DFT results

baddeleyite (ZrO2), hydrogen at an interstitial site neighboring oxygen-site fluorine, charge +1, spin 1/2, on the O site with 3 Zr at a mean 2.09 Å, about C1 symmetry, nucleus: Zr with 7 O at 2.07 to 2.31 Å, 3.31 Å from the atom with the most spin
functional: PBEsol on HSE06 geometries
remark: hardly checked against measurements for such a metal; this charge is never the stable one; the orbital term is left out, and may be large; the isotropic part lacks core polarization
⁹¹Zr anisotropic hyperfine coupling constant b (A∥ = a + 2b): -2.18 MHz

rutile SnO2 [P42/mnm], In on Sn's site
functional: r2SCAN with HSE06 band edges + a polaron self-interaction correction
remark: the host's gap may be too narrow; this method missed its lab check
(0/-) acceptor level above the valence band: 0.85 eV
(0/-) acceptor level below the conduction band: 2.00 eV

elementary step CH3N(CH3)CH2CHN(CH2)CH3* → CH3N(CH3)CH2CN(CH2)CH3* + H* at the Al/Co-terminated (110) surface of CoAl
functional: rev-vdW-DF2
remark: this method missed its lab check
forward barrier Ea,fwd, referenced to the adsorbed reactant: 0.61 eV

aqueous Ge-Si scission with HF as the etching species (Ge(GeH3)(SiH3)(OH)-SiH3 cluster for SiGe), microsolvated by 3 additional H2O, c(etchant) = 1 mol/L, direct path without an adduct
functional: PBE0-D3(BJ)/SMD//B3LYP-D4
remark: this method missed its lab check; ωB97M-V's barriers for Ge and SiGe are far above those from measured etch rates
ΔG‡ at 25 °C (maximum rise in G from the reactants or any prior minimum): 152.6 kJ/mol
log10(k_Eyring/s⁻¹) per bond at 25 °C with 1 mol/L etchant: -13.9

Y4Co3Ga16 [P4/mmm]
functional: r2SCAN meta-GGA
unit-cell edge length a: 5.978 angstrom
lattice constant c: 11.014 angstrom

single Cu adatom at a B-type step on Cu(111) with 50% Si in the edge row, at every other site
functional: transition-state theory on r2SCAN+rVV10
remark: this method missed its lab check on barriers; the added element's arrangement is assumed
jump rate per path over the step edge to the lower terrace at 25 °C: 2.2e+06 s⁻¹
jump rate per path over the step edge to the lower terrace at 100 °C: 3.5e+07 s⁻¹
jump rate per path over the step edge to the lower terrace at 250 °C: 8.3e+08 s⁻¹
jump rate per path over the step edge to the lower terrace at 400 °C: 4.8e+09 s⁻¹

gas-phase reaction CoF2 + SiH4 → CoHF + SiH3F
functional: ωB97M(2)//PBE0-D3(BJ)
remark: not checked against measurements
298 K reaction enthalpy: -7.0 kJ/mol

Mo(NH)I3* decomposition to Mo(NH)I2* + I* over Mo/N-terminated β-Mo2N(001)
functional: harmonic transition-state theory on rev-vdW-DF2
remark: this method missed its lab check on barriers; the program warned about an electronic state
200 °C forward rate constant, log10(k/s⁻¹): 12.3
300 °C forward rate constant, log10(k/s⁻¹): 12.3
400 °C forward rate constant, log10(k/s⁻¹): 12.3
log10(k_rev/s⁻¹) at 300 °C, per site at unit coverages: 6.8

fluorinated m-HfO2(-111), F areal density 18.3 × 10¹⁴ cm⁻², reaction Hf(NH2)4* → Hf vacancy + Hf(NH2)4(g) at a top Hf atom (originally bonded to already come out onto the surface, 6.3 Å from its site, and has 6 F), rebuilt surface geometry, in-plane cell area 1.31 nm²
functional: r2SCAN+rVV10
remark: not checked against measurements; the surface has many rebuilt forms, and lower ones may exist; the surface is metastable, as it has a lower form
desorption energy (E_des) of the etch product: 4.51 eV

gaseous Al(acac)2, name: bis(acetylacetonato)aluminium
functional: ωB97M-V//ωB97X-D3(BJ)
energy of the relaxed cation relative to the cation at the neutral geometry: -0.42 eV

polar orthorhombic (Pca21) ZrO2 with Gd on 12.5% of the cation sites and compensating vacancies on 3.12% of the O sites, (111) film at +2% biaxial strain, one quasi-random Zr28Gd4O62 cell, single domain, axis 1 the long one and 3 along the polarization as counted from fluorite
functional: DFT (PBEsol)
remark: not checked against measurements; the polar phase is strongly distorted; a more distorted form of the stress-free polar phase is lower
elastic stiffness constant C44: 52 GPa
elastic stiffness constant C55: 38 GPa
elastic stiffness constant C66: 70 GPa

aqueous reaction HOOCCOOH + Ga(OH)2(OGa(OH)2(H2O))(H2O) → Ga(OH)2(OC(O)(C(O)(OH)))(H2O) + Ga(OH)3(H2O), pure water as a continuum only, non-dissociated solutes at 1 mol/L
functional: LC-ωPBE-D3(BJ)/SMD//B3LYP-D4
remark: checked against only a few measurements
reaction Gibbs energy ΔrG at 25 °C: 16.6 kJ/mol